Crystal	Case	Method	Remark	ΔE‡ from the separately adsorbed reactants [eV]
*N2H4 + *I → *NH2NH + *HI over Mo/N-terminated β-phase Mo2N(001)	-	optB88-vdW//rev-vdW-DF2	the same calculation in rev-vdW-DF2 missed its lab check	1.99
reaction IrCl(CO)3* + O* → IrCl(CO)2* + CO2* on Ir(111) precovered with 7.8 O per nm²	surface cell area 1.03 nm²	rev-vdW-DF2	this method missed its lab check on clean surfaces' barriers; the barrier may be too high, as the path starts above the reactants' lowest state; the layer rearranges into a higher form than its reference, and a lower one may exist; the barrier may be too low, as DFT didn't follow the whole path; a lower path may have been missed; DFT didn't follow the whole path	1.16
H2O* + Cl* → HCl* + OH* over Al/Cu-terminated η2-CuAl(001), axes labelled so that b < c < a	-	rev-vdW-DF2	this method missed its lab check; a lower minimum lies just before the saddle	1.01
the reaction Rh(CH2CHCH2)3* + O* → Rh(CH2CHCH2)2* + CH2CH(CH2)O* on Rh(211) precovered with 7.9 O per nm²	1.78 nm² cell	r²SCAN+rVV10//rev-vdW-DF2	the same calculation in rev-vdW-DF2 missed its lab check on clean surfaces' barriers; the layer rearranges into a higher form than its reference, and a lower one may exist; the barrier may be far too high, as the path may not begin at the reactant's lowest pose; the surface itself rearranges; only an estimate, as no saddle converged; the slab's lower magnetic state isn't used	2.44
reaction Hf(NH2)Cp2* + H* → Hf(NH2)(Cp)* + CpH* on Hf/N-terminated HfN(100)	-	rev-vdW-DF2	this method missed its lab check; the saddle is only one stage's, and another may be higher; a lower path, on which other bonds change too, may exist; the barrier may be far too high, as the path may not begin at the reactant's lowest pose; DFT didn't follow the whole path	2.04
reaction Ti(CH3CH(CH3)O)* + H* → Ti* + CH3CH(CH3)OH* on Si/Ti-terminated C54-TiSi2(131) (axes a < b < c)	-	RPBE//rev-vdW-DF2	the saddle is only one stage's, and another may be higher; DFT didn't follow the whole path	1.93
reaction ZrI4* + AlI2* → AlI3* + ZrI3* on Al-terminated D023-ZrAl3(110)	-	rev-vdW-DF2	this method missed its lab check; only an estimate, as no saddle converged; further bonds break past the saddle	0.47
reaction Ni(acac)2* + H* → Ni(acac)* + Hacac* on Ni/Si-terminated NiSi(010) (axes b < a < c)	Hacac: acetylacetone (enol), acac: acetylacetonate	r²SCAN+rVV10//rev-vdW-DF2	the same calculation in rev-vdW-DF2 missed its lab check; the surface itself rearranges; a lower minimum lies just before the saddle; only an estimate, as no saddle converged	1.32
Ru(acac)2* + O* → Ru(acac)* + CH3C(O)2CHC(CH3)O* step on ruthenium (10-11)	acac: acetylacetonate	r²SCAN+rVV10//rev-vdW-DF2	the same calculation in rev-vdW-DF2 missed its lab check; the path may rise further; a much lower path may exist; only an estimate, as no saddle converged	2.40
reaction ZrF4* + SiH3* → ZrF3* + SiH3F* on ZrSi2(021) with Si termination (axis convention c < a < b)	-	RPBE//rev-vdW-DF2	the saddle is only one stage's, and another may be higher; DFT didn't follow the whole path	1.28
reaction H2O* + O* → 2 OH* on Al/Co-terminated CoAl(110) precovered with 6.6 AlCl per nm²	surface cell area 0.91 nm²	r²SCAN+rVV10//rev-vdW-DF2	the same calculation in rev-vdW-DF2 missed its lab check on clean surfaces' barriers; an adsorbed state may be short-lived; the slab's lower magnetic state isn't used	0.38
the reaction NiH(tmeda)Cl* + H* → Ni(tmeda)Cl* + H2* on Al-terminated Ni2Al3(10-11)	tmeda: tetramethylethylenediamine	optB88-vdW//rev-vdW-DF2	the same calculation in rev-vdW-DF2 missed its lab check	1.51
reaction Mo(CH2CHCH2)Cp(CO)2* + O* → Mo(cyclo[CCHCHCHCH])(CH2CHCH2)(CO)2* + OH* on Mo(111)	-	rev-vdW-DF2	this method missed its lab check	0.74
the reaction W(CH3)Br4* + H* → WBr4* + CH4* on W(110)	-	RPBE//rev-vdW-DF2	the barrier may be far too high, as the path may not begin at the reactant's lowest pose; the path's real top is probably higher; only an estimate, as no saddle converged	0.81
reaction Ti(N(CH3)2)2Cl2* + Si* → Ti(N(CH3)2)2Cl* + SiCl* on Si/Ti-terminated Ti5Si3(0001)	-	RPBE//rev-vdW-DF2	the program warned about an electronic state; the barrier may be far too high, as the path may not begin at the reactant's lowest pose; only an estimate, as no saddle converged	0.98
the reaction Al(C2H5)3Cl* + TiCpCl2* → Ti(C2H5)CpCl2* + Al(C2H5)2Cl* on Al-terminated Al3Ti(110)	-	RPBE//rev-vdW-DF2	only an estimate, as no saddle converged	1.71
reaction Ni(iPr-amd)* + H* → Ni* + HiPr-amd* on Al-terminated NiAl(100)	HiPr-amd: N,N'-diisopropylacetamidine, iPr-amd: N,N'-diisopropylacetamidinate	optB88-vdW//rev-vdW-DF2	the same calculation in rev-vdW-DF2 missed its lab check	1.46
Ta(NH)Br3* + H* → Ta(NH)Br2* + HBr* on the N-terminated ε-TaN(10-11) surface	-	r²SCAN+rVV10//rev-vdW-DF2	the same calculation in rev-vdW-DF2 missed its lab check; the path's real top is probably higher; only an estimate, as no saddle converged	1.87
the reaction TiCl4* + Al* → TiCl3* + AlCl* on Al-terminated γ-TiAl(110) precovered with 17.5 Al per nm²	1.37 nm² cell	optB88-vdW//rev-vdW-DF2	the same calculation in rev-vdW-DF2 missed its lab check on clean surfaces' barriers; the barrier may be too low, as DFT didn't follow the whole path; DFT didn't follow the whole path	0.32
reaction Mo(Cp)* + H* → Mo* + CpH* on Si-terminated Mo5Si3(110)	-	optB88-vdW//rev-vdW-DF2	the same calculation in rev-vdW-DF2 missed its lab check	3.65
reaction RhCl3* + H* → RhCl2* + HCl* on Si-terminated MnP-type RhSi(011) (axes b < a < c) precovered with 15.2 H per nm²	surface cell area 1.58 nm²	rev-vdW-DF2	this method missed its lab check on clean surfaces' barriers; an adsorbed state may be short-lived; the barrier may be too low, as DFT didn't follow the whole path; a lower path may have been missed	1.22
conversion of surface-bound Me-amd and HCOOH into surface-bound HMe-amd and HCOO on cobalt (0001)	HMe-amd: N,N'-dimethylacetamidine, Me-amd: N,N'-dimethylacetamidinate	rev-vdW-DF2	this method missed its lab check	0.27
reaction Sc(Me-amd)Cp2* + H* → ScCp2* + HMe-amd* on Al/Sc-terminated Al3Sc(111) precovered with 6.9 H per nm²	2.03 nm² cell, HMe-amd: N,N'-dimethylacetamidine, Me-amd: N,N'-dimethylacetamidinate	optB88-vdW//rev-vdW-DF2	the same calculation in rev-vdW-DF2 missed its lab check on clean surfaces' barriers; the layer rearranges into a higher form than its reference, and a lower one may exist; the search may have missed a lower arrangement of the layer; only an estimate, as no saddle converged	2.37
reaction WBr5* + H* → WBr4* + HBr* on Si-terminated tetragonal WSi2(112) precovered with 7.2 H per nm²	surface cell area 1.24 nm²	optB88-vdW//rev-vdW-DF2	the same calculation in rev-vdW-DF2 missed its lab check on clean surfaces' barriers; the layer rearranges into a higher form than its reference, and a lower one may exist; the barrier may be too high, as the path starts above the reactants' lowest state	2.09